- ZrP2S7 in Fddd: r2SCAN+rVV10 shortest P–S bond length 2.01 Å, shortest Zr–S bond length 2.64 Å
- ZnSiTeO6 in No. 163, at 600 K: DFT-r2SCAN frequency at 50% cumulative lattice thermal conductivity 83 1/cm, frequency at 90% cumulative lattice thermal conductivity 388 1/cm
- Y6Al2SiS14 in No. 143: DFT-r2SCAN (remark: signs depend on the cell's orientation) electro-optic coefficient r33 -2.88 pm/V, electro-optic coefficient r13 1.50 pm/V, electro-optic coefficient r51 0.55 pm/V, electro-optic coefficient r11 -0.44 pm/V, electro-optic coefficient r22 -0.36 pm/V, electro-optic coefficient r41 0.06 pm/V
- Sc4Sb3Se in No. 65: PBEsol + spin-orbit coupling Drude plasma frequency in the a direction 3.5 eV, plasma frequency along the b axis 3.6 eV, Drude plasma energy ħω_p in the c direction 3.6 eV
- Al2GeO4 in No. 40: DFT-r2SCAN stiffness coefficient c11 136 GPa, stiffness coefficient c12 35.9 GPa, stiffness coefficient c13 43.4 GPa, stiffness coefficient c22 87.3 GPa, stiffness coefficient c23 15.8 GPa, stiffness coefficient c33 163 GPa
- BaSrMn2O5 in No. 123: r2SCAN+U rms thermal displacement of O atoms parallel to c at 298 K 0.089 Å, √⟨u_⊥c²⟩ of O at 298 K 0.074 Å
- NaScCl4 in Pbcn: r2SCAN+rVV10 and r2SCAN frequency of the strongest IR mode 275 1/cm, integrated molar absorption coefficient of the strongest IR band 386 km/mol, total IR intensity 1443 km/mol, wavenumber of the highest-lying longitudinal polar phonon 387 1/cm
- Ba3Ga2Ge4O14 in P321: DFT-r2SCAN maximum longitudinal piezoelectric modulus e 0.38 C/m², longitudinal d_max 4.1 pC/N, largest shear piezoelectric modulus d 8.4 pC/N, hydrostatic charge coefficient dh (absolute value) 0.0 pC/N, piezoelectric voltage constant g33 maximized over crystal orientation 43.4 mV m/N, largest squared electromechanical coupling coefficient for thickness vibration 0.9 %
- rhombohedral barium cerate, n-type carriers: r2SCAN + spin-orbit coupling (remark: The electrons are so heavy that they may hop rather than move in bands, which the calculation assumes) max. power factor/τ (T = 300 K) 1.4 ×10¹⁰ W/(m K² s), max. power factor/τ (T = 600 K) 2.4 ×10¹⁰ W/(m K² s), max. power factor/τ (T = 900 K) 3.7 ×10¹⁰ W/(m K² s)
- Na5Eu4Si4O16F in No. 82: DFT-r2SCAN isochoric specific heat capacity (298 K) 0.507 J g⁻¹ K⁻¹
- MnSnMoO6 in No. 102: r2SCAN+U (remark: has imaginary modes) largest imaginary phonon frequency -89 1/cm, maximum phonon wavenumber 800 1/cm
- InGeTe3 in P-31m: r2SCAN+rVV10 pressure coefficient of the highest-frequency mode 4.2 cm-1/GPa, Grüneisen parameter of the highest-frequency mode 0.33, minimum mode Grüneisen parameter for frequencies at or above 50 cm-1 -0.4, bulk modulus of elasticity 23 GPa
- Ba3VO5 in No. 130: r2SCAN+U average volume per atom 17.6 Å3/atom
- B1 table salt, hole carriers: HSE06 + spin-orbit coupling max. power factor/τ (T = 300 K) 14 ×10¹⁰ W/(m K² s), max. power factor/τ (T = 600 K) 42 ×10¹⁰ W/(m K² s), max. power factor/τ (T = 900 K) 63 ×10¹⁰ W/(m K² s)
- Ba2SrSeO6 in No. 225, at 300 K: DFT-r2SCAN frequency at 50% cumulative lattice thermal conductivity 87 1/cm, frequency at 90% cumulative lattice thermal conductivity 228 1/cm
- ordered Ga0.5Al1.5O3 in No. 2, at 300 K: DFT-r2SCAN 3rd-order/2nd-order force ratio in percent for thermal displacements with classical statistics 12, percentage contribution of four-phonon processes to the scattering of heat-carrying phonons 3, wave-like tunneling share of κL in percent 3